Computed values

reaction H2O* + I* → HI* + OH* on Mo(321) precovered with 6.3 I per nm², slab area 1.11 × 10⁻¹⁴ cm² per cell / harmonic transition-state theory on RPBE//rev-vdW-DF2 (remark: an adsorbed state may be short-lived) / log10 of the backward rate constant in s⁻¹ (300 °C, per site at unit coverages): 5.3
elementary step H2* → 2 H* on the Ni/Si-terminated (111) surface of NiSi bearing 6.9 preadsorbed Cl per nm², slab area 1.16 × 10⁻¹⁴ cm² per cell / harmonic transition-state theory on RPBE//rev-vdW-DF2 (remark: the layer rearranges into a higher form than its reference, and a lower one may exist; DFT didn't follow the whole path) / log10 of the backward rate constant in s⁻¹ (300 °C, per site at unit coverages): 9.1
reaction HI* → H* + I* on Rh(111) precovered with 1.9 acac per nm², 1.57 nm² cell, acac: acetylacetonate / harmonic transition-state theory on RPBE//rev-vdW-DF2 (remark: the saddle is mainly another motion than the bond's breaking) / log10 of the backward rate constant in s⁻¹ (300 °C, per site at unit coverages): -2.3
reaction Al(iPr-amd)(CH3)2* → Al(iPr-amd)(CH3)* + CH3* on Al/Cu-terminated η2-CuAl(001) (axes b < c < a), iPr-amd: N,N'-diisopropylacetamidinate / harmonic transition-state theory on RPBE//rev-vdW-DF2 / log10 of the backward rate constant in s⁻¹ (300 °C, per site at unit coverages): 3.1 / log10 of the reaction probability per collision from the gas (300 °C): -19.1
reaction Ru(C2H5)(Cp)* → Ru(Cp)* + C2H5* on Ru(10-11) / harmonic transition-state theory on optB88-vdW//rev-vdW-DF2 (remark: the same calculation in rev-vdW-DF2 missed its lab check on barriers; the barrier may be too low, as DFT didn't follow the whole path; the barrier may be far too high, as the path may not begin at the reactant's lowest pose) / log10 of the backward rate constant in s⁻¹ (300 °C, per site at unit coverages): 3.6
the reaction Si3H8* + I* → SiH3SiH2SiH2* + HI* on Si-terminated Mo3Si(110) precovered with 5.9 I per nm², 1.35 nm² cell / harmonic transition-state theory on r2SCAN+rVV10//rev-vdW-DF2 (remark: the same calculation in rev-vdW-DF2 missed its lab check on clean surfaces' barriers; the layer rearranges into a higher form than its reference, and a lower one may exist) / log10 of the backward rate constant in s⁻¹ (300 °C, per site at unit coverages): -2.5
the reaction vtms* → Si(CH3)3* + CH2CH* on Al/Cu-terminated θ-CuAl2(101), vtms: vinyltrimethylsilane, SiC5H12 / harmonic transition-state theory on RPBE//rev-vdW-DF2 (remark: the surface itself rearranges) / log10 of the backward rate constant in s⁻¹ (300 °C, per site at unit coverages): -0.1 / log10 of the reaction probability per collision from the gas (300 °C): -19.7
SiHBr2* → SiHBr* + Br* on the Si-terminated tetragonal WSi2(112) surface / harmonic transition-state theory on RPBE//rev-vdW-DF2 (remark: the surface itself rearranges; no saddle, as the path falls straight to the products) / log10 of the backward rate constant in s⁻¹ (300 °C, per site at unit coverages): 5.7
the reaction Si3H8* → SiH3SiH2* + SiH3* on Ru/Si-terminated CsCl-type RuSi(110) precovered with 2.1 tmm per nm², 0.97 nm² cell, tmm: trimethylenemethane / harmonic transition-state theory on rev-vdW-DF2 (remark: this method missed its lab check on clean surfaces' barriers; a bond is so stretched that an adsorbate may be little more than its pieces; the barrier may be far too high, as the path may not begin at the reactant's lowest pose; the layer rearranges into a higher form than its reference, and a lower one may exist) / log10 of the backward rate constant in s⁻¹ (300 °C, per site at unit coverages): -8.6
chlorine loss from adsorbed SiH3Cl (SiH3Cl* → SiH3* + Cl*) on the Si-terminated C54-TiSi2(111) slab carrying 1.7 preadsorbed C6H6/nm², slab area 1.82 × 10⁻¹⁴ cm² per cell / harmonic transition-state theory on optB88-vdW//rev-vdW-DF2 (remark: the same calculation in rev-vdW-DF2 missed its lab check on clean surfaces' barriers; only an estimate, as no saddle converged) / log10 of the backward rate constant in s⁻¹ (300 °C, per site at unit coverages): 8.3 / log10 of the reaction probability per collision from the gas (300 °C, if the layer doesn't block it): -1.1
Al(CH3)3* → Al(CH3)2* + CH3* over RhAl(110) terminated by Al and Rh, Cl precoverage 5.9 nm⁻², slab area 1.01 × 10⁻¹⁴ cm² per cell / harmonic transition-state theory on RPBE//rev-vdW-DF2 (remark: the layer rearranges into a higher form than its reference, and a lower one may exist) / log10 of the backward rate constant in s⁻¹ (300 °C, per site at unit coverages): 7.8 / log10 of the reaction probability per collision from the gas (300 °C, if the layer doesn't block it): -15.1
dissociation of adsorbed NiCl2 into NiCl* and Cl* on the Al/Ni-terminated (110) surface of NiAl at a Cl precoverage of 7.5 nm⁻², slab area 0.94 × 10⁻¹⁴ cm² per cell / harmonic transition-state theory on RPBE//rev-vdW-DF2 (remark: the saddle has no imaginary mode on a rigid slab; the layer rearranges into a higher form than its reference, and a lower one may exist) / log10 of the backward rate constant in s⁻¹ (300 °C, per site at unit coverages): 2.1 / log10 of the reaction probability per collision from the gas (300 °C, if the layer doesn't block it): -2.0
CCHCHCHCHC* → CCHCHCHCC* + H* on Ir(111) precovered with 3.9 N/nm², slab area 1.03 × 10⁻¹⁴ cm² per cell / harmonic transition-state theory on r2SCAN+rVV10//rev-vdW-DF2 (remark: the same calculation in rev-vdW-DF2 missed its lab check on clean surfaces' barriers) / log10 of the backward rate constant in s⁻¹ (300 °C, per site at unit coverages): 2.3
scission of SiH3CH3* into CH3* and SiH3* on Si-terminated MoSi2 (112) in its tetragonal form, precovered with 16.9 F atoms per nm², slab area 1.24 × 10⁻¹⁴ cm² per cell / harmonic transition-state theory on r2SCAN+rVV10//rev-vdW-DF2 (remark: the same calculation in rev-vdW-DF2 missed its lab check on clean surfaces' barriers; the surface itself rearranges; the layer rearranges into a higher form than its reference, and a lower one may exist; the layer has a lower arrangement that the search missed; may include a further rebuilding of the surface) / log10 of the backward rate constant in s⁻¹ (300 °C, per site at unit coverages): -11.9
SiH2I2* → SiH2I* + I* step on Si-terminated NbSi2(10-12) at a CH3 precoverage of 7.8 nm⁻², slab area 1.53 × 10⁻¹⁴ cm² per cell / harmonic transition-state theory on optB88-vdW//rev-vdW-DF2 (remark: the same calculation in rev-vdW-DF2 missed its lab check on clean surfaces' barriers; the surface itself rearranges; an adsorbed state may be short-lived; the saddle has no imaginary mode on a rigid slab; the layer rearranges into a higher form than its reference, and a lower one may exist; may include a further rebuilding of the surface; an earlier saddle may be higher) / log10 of the backward rate constant in s⁻¹ (300 °C, per site at unit coverages): -0.7
dissociation of Mo(NH3)(CO)6* into Mo(CO)6* and NH3* on Mo/N-terminated β-Mo2N(001) / harmonic transition-state theory on rev-vdW-DF2 (remark: this method missed its lab check on barriers; the program warned about an electronic state; only an estimate, as no saddle converged) / log10 of the backward rate constant in s⁻¹ (300 °C, per site at unit coverages): -8.8